Simulation summary

| formula | space group | theory | net magnetic moment μ [Bohr magnetons per atom] |
|---|---|---|---|
| Rb$_3$NaCr$_2$Cl$_9$ | P-3m1, no. 164 | r²SCAN+U+rVV10 | 0.5 |
| Ba$_3$Ti$_2$VO$_9$ | C2/m, no. 12 | r²SCAN+U | 0.0 |
| MoO(PO$_4$) | P-1, no. 2 | r²SCAN+U | 0.0 |
| Pb$_2$AcUS$_6$ | R3, no. 146 | r²SCAN+rVV10 | 0.0 |
| Np(HPO$_3$)$_2$ | C2/m, no. 12 | r²SCAN+rVV10 | 0.0 |
| NbCo2Ir | Ama2 | DFT-r2SCAN | 0.0 |
| La$_4$CoBiSb | Cmcm, no. 63 | r²SCAN+rVV10 | 0.0 |
| BaCuHgF$_6$ | C2, no. 5 | r²SCAN+U | 0.1 |
| Ba$_6$PdIn | C2/m, no. 12 | r²SCAN+rVV10 | 0.2 |
| FePd$_4$Cu$_4$ | I4/mmm, no. 139 | DFT-r2SCAN | 0.5 |
| K$_3$CeTa$_2$O$_9$ | P-3m1, no. 164 | DFT-r2SCAN | 0.1 |
| AgCu$_2$NiCl$_6$ | P-1, no. 2 | r²SCAN+U | 0.1 |
| PaCo2Ir | P4/mmm | DFT-r2SCAN | 0.4 |
| Mn$_3$In$_2$F$_8$ | C2/m, no. 12 | r²SCAN+U+rVV10 | 0.0 |
| BaV2F7 | P21/c | r²SCAN+U | 0.5 |
| Cs$_5$CdNi$_4$F$_{15}$ | P6$_3$/mmc, no. 194 | r²SCAN+U | 0.0 |